Calculated properties

PBE-D3(BJ) run on STF-type SiO2 at 380 K and 1 bar finished: energy above the quartz form = 10.8 kJ/mol per T